{"formula": "Al1 Cu3 S4", "sg": "I-42m, tetragonal", "case": "uniaxial strain ε = +1.5% along [001]", "xc": "DFT (LDA)", "calculated band gap [eV]": 0.00}
{"formula": "Mg3 S1 Se2", "sg": "Immm, orthorhombic", "case": "at 2.5 GPa", "xc": "GLLB-SC", "calculated band gap [eV]": 4.26}
{"formula": "Zn2SiO4", "sg": "I-42d", "case": "at 9 GPa", "xc": "PBEsol+D3(BJ)", "calculated smallest direct gap [eV]": 3.030, "measured": "Zn2SiO4 (willemite, R-3) at ambient pressure: band gap 5.4 eV"}
{"formula": "Ir1 Na1 S1 Se1", "sg": "R3m, rhombohedral", "xc": "DFT-PBEsol", "bulk modulus [GPa]": 68}
{"formula": "ZrAl2", "sg": "P6/mmm", "case": "-4.5% uniaxial strain along [1-100], other dimensions held", "xc": "DFT-r2SCAN", "lowest optical phonon at the zone centre (negative if imaginary) [cm⁻¹]": 151.8}
{"formula": "Co4 Ga1 Y1", "sg": "F-43m, cubic", "case": "-3% [001] uniaxial strain, lateral dimensions fixed", "xc": "PET-OMat-S (machine-learned potential)", "energy relative to the unstrained cell [meV/atom]": 6.320, "uniaxial stress, positive in tension [GPa]": -5.145}
{"formula": "Al1 O6 Pb2 Ta1", "sg": "Fm-3m, cubic", "case": "under biaxial strain of -2% in the (001) plane", "xc": "OFR2", "energy relative to the unstrained cell [meV/atom]": 10.42, "mean in-plane stress, positive in tension [GPa]": -6.960}
{"formula": "Zr3S3SeTe2", "sg": "Cm", "xc": "rVV10", "lowest optical phonon at the zone centre (negative if imaginary) [cm⁻¹]": 31.58}